First-principles data

Within r2SCAN meta-GGA, rhombohedral Tb2AuAl6Si4 (R-3m, #166) is found to have a principal component of the electric field gradient at the gold site of 7.97 ×10²¹ V/m², an EFG asymmetry (Au) of 0.00, an absolute value of eQV_zz/h at the gold nucleus of 105 MHz and a highest Au NQR frequency of 52.7 MHz.

tetragonal La2FeCuN (P4/mmm, #123) was studied in r2SCAN with spin–orbit coupling, where its MCA constant equals -0.18 MJ/m³ and its MCA energy equals -0.12 meV per magnetic atom.

Within r2SCAN+rVV10 with HSE06 band edges, HfO2(001) (P42/nmc) on BiOI(001) (P4/nmm) (remark: this method missed its lab check) is found to have a conduction band lineup (HfO2 measured from BiOI) of 2.37 eV.

197Au Mössbauer spectroscopy of orthorhombic CsAuPaTe3 (Cmcm, #63) was studied in r2SCAN+rVV10, where its ΔE_Q(Au) equals -0.48 mm/s, its principal component of the electric field gradient at the gold site equals -4.53 ×10²¹ V/m² and its EFG asymmetry (Au) equals 0.18.